Calculated properties

a collision-limit estimate on CCSD(T)//PBE0-D3(BJ) predicts that the gas-phase reaction TeHI → TeH + I (remark: not checked against measurements; spin-orbit coupling is treated only roughly) has an upper bound on log10(k∞/s⁻¹) at 200 °C of -1.9, an upper bound on log10(k∞/s⁻¹) at 300 °C of 1.0 and an upper bound on log10(k∞/s⁻¹) at 400 °C of 3.1.

r2SCAN ΔSCF on r2SCAN+rVV10 geometries predicts that a surface Al atom (bonded to 3 O, and to I of the adsorbate; 0.4 Å above the adsorbate-free surface's top heavy atom; one of 3 alike) beside reacted TiI4 (split into I3Ti (on Al and O) and I (on Al)) on bare α-Al2O3(0001) (coverage 0.73 per nm²) (remark: its lab check passed, but had no case like this; its calibration, in a metal, may not carry over; other products may be lower) has an Al 2p3/2 binding energy (referenced to the vacuum level of the adsorbate-free surface, calibrated to one measured line) of 78.98 eV.